C1 Co2 Si1 Sn1 Y2 [Cm] / r2SCAN / occupation n_5p per Sn atom: 3.0 / centre of gravity of the occupied Sn 5p states with respect to the Fermi energy: -3.06 eV / occupation n_3p per Si atom: 3.0 / centre of gravity of the occupied Si 3p states with respect to the Fermi energy: -3.25 eV / occupation n_2p per C atom: 3.3 / centre of gravity of the occupied C 2p states with respect to the Fermi energy: -4.17 eV
SrGeS3 [C2/m] / r2SCAN+rVV10 / average partial charge on strontium by Bader partitioning: 1.59 e / average partial charge on germanium by Bader partitioning: 1.44 e / average partial charge on sulfur by Bader partitioning: -1.01 e
F6 Zn1 [P-1] / r2SCAN / r2SCAN Eg w/o SOC: 1.75 eV
Lu(NO3)(OH)2 [P21] / r2SCAN+rVV10 / NN H–O separation: 0.97 Å / NN N–O separation: 1.21 Å / NN Lu–O separation: 2.26 Å